Bi1 Pt1 Te1 in Pmn2_1 by r2SCAN+rVV10 -> plasma frequency 4.52 eV, rms Fermi velocity 6.28 ×10⁵ m/s, resistivity times mean free path 16.2 ×10⁻¹⁶ Ω m², lowest plasma frequency 4.24 eV, highest plasma frequency 4.95 eV, resistivity times mean free path along best axis 13.9 ×10⁻¹⁶ Ω m²
Ga1 Rh2 W1 in P4/mmm by r2SCAN -> plasma frequency 5.47 eV, rms Fermi velocity 6.88 ×10⁵ m/s, resistivity times mean free path 12.7 ×10⁻¹⁶ Ω m², lowest plasma frequency 5.45 eV, highest plasma frequency 5.50 eV, resistivity times mean free path along best axis 12.7 ×10⁻¹⁶ Ω m²
Ag2 Th1 in P6/mmm by r2SCAN -> plasma frequency 4.03 eV, rms Fermi velocity 5.59 ×10⁵ m/s, resistivity times mean free path 17.9 ×10⁻¹⁶ Ω m², lowest plasma frequency 3.93 eV, highest plasma frequency 4.23 eV, resistivity times mean free path along best axis 17.9 ×10⁻¹⁶ Ω m²
W3MoAl in C2/m by r2SCAN -> plasma frequency 3.53 eV, rms Fermi velocity 3.94 ×10⁵ m/s, resistivity times mean free path 16.7 ×10⁻¹⁶ Ω m², lowest plasma frequency 3.49 eV, highest plasma frequency 3.59 eV, resistivity times mean free path along best axis 15.7 ×10⁻¹⁶ Ω m²
Ga1 Mn1 Zn2 in P4/mmm by r2SCAN -> plasma frequency 6.82 eV, rms Fermi velocity 9.00 ×10⁵ m/s, resistivity times mean free path 10.7 ×10⁻¹⁶ Ω m², lowest plasma frequency 6.62 eV, highest plasma frequency 6.91 eV, resistivity times mean free path along best axis 10.4 ×10⁻¹⁶ Ω m²
Ag1 Sc2 Sn1 in Fm-3m by r2SCAN -> plasma frequency 2.85 eV, rms Fermi velocity 3.60 ×10⁵ m/s, resistivity times mean free path 26.4 ×10⁻¹⁶ Ω m², spin polarisation of current -57 %
O1 S3 Sc8 Se4 in R-3m by r2SCAN -> plasma frequency 2.33 eV, rms Fermi velocity 3.26 ×10⁵ m/s, resistivity times mean free path 31.7 ×10⁻¹⁶ Ω m², lowest plasma frequency 1.39 eV, highest plasma frequency 2.67 eV, resistivity times mean free path along best axis 24.5 ×10⁻¹⁶ Ω m²
Co2 La1 Mn1 in R-3m by r2SCAN -> plasma frequency 2.92 eV, rms Fermi velocity 2.39 ×10⁵ m/s, resistivity times mean free path 16.6 ×10⁻¹⁶ Ω m², lowest plasma frequency 1.45 eV, highest plasma frequency 3.43 eV, resistivity times mean free path along best axis 12.6 ×10⁻¹⁶ Ω m²
LaTl2Sn in P4/mmm by r2SCAN -> plasma frequency 6.21 eV, rms Fermi velocity 8.58 ×10⁵ m/s, resistivity times mean free path 12.0 ×10⁻¹⁶ Ω m², lowest plasma frequency 6.00 eV, highest plasma frequency 6.62 eV, resistivity times mean free path along best axis 10.8 ×10⁻¹⁶ Ω m²
Al1 Ge1 La1 in P6_3/mmc by r2SCAN -> plasma frequency 2.49 eV, rms Fermi velocity 4.78 ×10⁵ m/s, resistivity times mean free path 40.4 ×10⁻¹⁶ Ω m², lowest plasma frequency 2.16 eV, highest plasma frequency 2.64 eV, resistivity times mean free path along best axis 36.1 ×10⁻¹⁶ Ω m²
Sc2CuB6 in Pbam by r2SCAN -> plasma frequency 3.08 eV, rms Fermi velocity 3.36 ×10⁵ m/s, resistivity times mean free path 19.6 ×10⁻¹⁶ Ω m², lowest plasma frequency 2.00 eV, highest plasma frequency 4.48 eV, resistivity times mean free path along best axis 10.0 ×10⁻¹⁶ Ω m²
Co1 Ga1 Mn1 Ru1 in F-43m by r2SCAN -> plasma frequency 3.08 eV, rms Fermi velocity 3.37 ×10⁵ m/s, resistivity times mean free path 19.0 ×10⁻¹⁶ Ω m²
ZrAt2Cl in Cmcm by r2SCAN+rVV10 -> plasma frequency 2.29 eV, rms Fermi velocity 6.13 ×10⁵ m/s, resistivity times mean free path 70.9 ×10⁻¹⁶ Ω m², lowest plasma frequency 0.59 eV, highest plasma frequency 3.86 eV, resistivity times mean free path along best axis 28.7 ×10⁻¹⁶ Ω m²
Mg2Pd8Zn in P4/mmm by r2SCAN -> plasma frequency 4.03 eV, rms Fermi velocity 3.39 ×10⁵ m/s, resistivity times mean free path 13.8 ×10⁻¹⁶ Ω m², lowest plasma frequency 3.96 eV, highest plasma frequency 4.07 eV, resistivity times mean free path along best axis 13.5 ×10⁻¹⁶ Ω m²
Ag5 In1 Sr1 in I-4m2 by r2SCAN -> plasma frequency 4.76 eV, rms Fermi velocity 7.00 ×10⁵ m/s, resistivity times mean free path 16.9 ×10⁻¹⁶ Ω m², lowest plasma frequency 4.48 eV, highest plasma frequency 4.90 eV, resistivity times mean free path along best axis 16.2 ×10⁻¹⁶ Ω m²
AgAu4Zn2Al in R-3m by r2SCAN -> plasma frequency 8.42 eV, rms Fermi velocity 13.7 ×10⁵ m/s, resistivity times mean free path 9.69 ×10⁻¹⁶ Ω m², lowest plasma frequency 7.79 eV, highest plasma frequency 8.72 eV, resistivity times mean free path along best axis 9.10 ×10⁻¹⁶ Ω m²